First-principles data

According to SCAN, Cd₂Pb₃S₃Se₂ (Imm2, No. 44) (remark: doubtful: it includes the strain energy of another functional's geometry) has a ΔEf of -0.49 eV per atom.